{"compound": "ScCeK2Te4", "space_group": "P2/m", "method": "r²SCAN+rVV10", "me* [m₀]": 0.82}